antipolar orthorhombic (Pbca) ZrO₂ doped with 6.25 cat.% Ce, lattice-matched to the polar phase's (001) plane under +2% biaxial strain, own minimum-energy orientation, cation disorder from a single Zr₃₀Ce₂O₆₄ SQS by HSE06 on r2SCAN+rVV10 geometries (remark: not checked against measurements) -> offset of the highest occupied level from that of the polar Pca2_1 film, aligned at the anions -0.11 eV, conduction-band-minimum shift from the polar Pca21 film's value, anion-aligned 0.06 eV
antipolar orthorhombic (Pbca) Hf0.5Zr0.5O2, clamped to the polar phase's (101) plane at -2% biaxial strain, in its own lowest orientation, one quasi-random Hf16Zr16O64 cell by HSE06 on r2SCAN+rVV10 geometries (remark: not checked against measurements) -> offset of the highest occupied level from that of the polar Pca2_1 film, aligned at the anions -0.09 eV, conduction-band-minimum shift from the polar Pca21 film's value, anion-aligned -0.16 eV
antipolar orthorhombic Pbca HfO₂ with a beryllium cation fraction of 3.12% and a compensating oxygen-vacancy concentration of 1.56% of O sites, lattice-matched to the polar phase's (001) plane under +2% biaxial strain, own minimum-energy orientation, cation disorder from a single Hf₃₁BeO₆₃ SQS by HSE06 on r2SCAN+rVV10 geometries (remark: not checked against measurements) -> offset of the highest occupied level from that of the polar Pca2_1 film, aligned at the anions -0.18 eV, conduction-band-minimum shift from the polar Pca21 film's value, anion-aligned -0.22 eV
tetragonal (P42/nmc) Hf0.5Zr0.5O2 with Mg on 6.25% of the cation sites and compensating vacancies on 3.12% of the O sites, clamped to the polar phase's (111) plane at -2% biaxial strain, in its own lowest orientation, one quasi-random Hf15Zr15Mg2O62 cell by HSE06 on r2SCAN+rVV10 geometries (remark: not checked against measurements; the tetragonal cell is distorted, and is tetragonal only on average) -> offset of the highest occupied level from that of the polar Pca2_1 film, aligned at the anions -0.17 eV, conduction-band-minimum shift from the polar Pca21 film's value, anion-aligned 0.16 eV
antipolar orthorhombic Pbca ZrO₂ with a lanthanum cation fraction of 6.25% and a compensating oxygen-vacancy concentration of 1.56% of O sites, lattice-matched to the polar phase's (111) plane under 0% biaxial strain, own minimum-energy orientation, cation disorder from a single Zr₃₀La₂O₆₃ SQS by HSE06 on r2SCAN+rVV10 geometries (remark: not checked against measurements) -> offset of the highest occupied level from that of the polar Pca2_1 film, aligned at the anions -0.06 eV, conduction-band-minimum shift from the polar Pca21 film's value, anion-aligned 0.07 eV
antipolar orthorhombic (Pbca) HfO2 with Er on 6.25% of the cation sites and compensating vacancies on 1.56% of the O sites, clamped to the polar phase's (111) plane at +2% biaxial strain, in its own lowest orientation, one quasi-random Hf30Er2O63 cell by HSE06 on r2SCAN+rVV10 geometries (remark: not checked against measurements; 4f levels left out) -> offset of the highest occupied level from that of the polar Pca2_1 film, aligned at the anions -0.09 eV, conduction-band-minimum shift from the polar Pca21 film's value, anion-aligned 0.45 eV
polar orthorhombic Hf₀.₅Zr₀.₅O₂ (space group 29) with cation-site Ba at 6.25% and compensating O vacancies on 3.12% of the O sublattice, lattice-matched to the polar phase's (001) plane under +2% biaxial strain, own minimum-energy orientation, cation disorder from a single Hf₁₅Zr₁₅Ba₂O₆₂ SQS by HSE06 on r2SCAN+rVV10 geometries (remark: not checked against measurements) -> offset of the highest occupied level from that of the polar Pca2_1 film, aligned at the anions -0.04 eV, conduction-band-minimum shift from the polar Pca21 film's value, anion-aligned 0.10 eV
charge-compensated Ba-doped tetragonal Hf₀.₅Zr₀.₅O₂ (P42/nmc) with Ba on 3.12% of cation sites and vacancies on 1.56% of O sites, lattice-matched to the polar phase's (001) plane under -3% biaxial strain, own minimum-energy orientation, cation disorder from a single Zr₁₆Hf₁₅BaO₆₃ SQS by HSE06 on r2SCAN+rVV10 geometries (remark: not checked against measurements; the tetragonal cell is distorted, and is tetragonal only on average) -> offset of the highest occupied level from that of the polar Pca2_1 film, aligned at the anions -0.06 eV, conduction-band-minimum shift from the polar Pca21 film's value, anion-aligned 0.08 eV